Calculated properties

Formula & Space group & Theory & Remark & Mean free path of conduction electrons at 300 K limited by lattice vibrations alone [nm] & Phonon-limited electrical resistivity at 300 K [μΩ cm] \\
\hline
Fe$_{2}$MnAl & I4/mmm & phonons alone in PBEsol, with the spins held in order, at 300 K & relaxed again into space group I4/mmm & 1.0 & 192.84 \\
TiFe$_{14}$Al & Cmmm & phonons alone in PBEsol, with the spins held in order, at 300 K & - & 4.9 & 33.08 \\